Computed values

## Rb₂Li₄Zn₂Te₇ (C2/m)
r2SCAN+rVV10 results
net spin moment: 0.00 Bohr magnetons per atom

## PdTl (P6/mmm)
r2SCAN+rVV10 results
average volume per atom: 21.2 A^3/atom

## YB₃O₆ (Pbcn)
r2SCAN+rVV10 results
frequency of the lowest-lying optical mode: 34 cm⁻¹
highest zone-centre phonon wavenumber with the longitudinal-optical (LO) correction: 1560 cm⁻¹
total bandwidth of hyperbolic dispersion: 745 cm⁻¹
frequency of the softest polar mode: 115 cm⁻¹

## LiSn₂Se₃ (C2/c)
r2SCAN+rVV10 results
mass density: 5.61 g/cm^3
decomposition energy ΔEd (compound minus competing phases): 27 meV/atom
cohesive energy: 3.46 eV/atom
N(EF): 0.34 per eV per atom

## Na₄CaSb₂ (R3̄m)
r2SCAN+rVV10 results
average volume per atom: 28.1 A^3/atom

## MoCuBeB₂ (I4̄m2)
PBEsol, harmonic results
lowest non-acoustic phonon frequency at Γ using the PBEsol functional (negative values denote imaginary modes): 197 cm⁻¹
PBEsol wavenumber of the highest mode at q = 0 with no LO-TO correction: 883 cm⁻¹
lowest phonon frequency at cell-doubling q-points (PBEsol, negative if imaginary): 92 cm⁻¹
most negative phonon frequency (PBEsol, 0 if no imaginary modes): 0 cm⁻¹
highest phonon frequency calculated with PBEsol: 883 cm⁻¹
⟨ωph⟩ from PBEsol: 404 cm⁻¹

## LiMnBr₃ (R3̄)
r2SCAN+U results
E_f: -1.44 eV/atom

## MgZnSi2O6 (P21/c)
DFT (r2SCAN) results
computed band gap Eg: 4.86 eV